DFT results

Task: estimate the r2SCAN result for Y₉N₁₁ (P4/mmm).
Answer: density 5.15 g/cm³, energy above competing phases 64 meV/atom and cohesive energy 6.19 eV/atom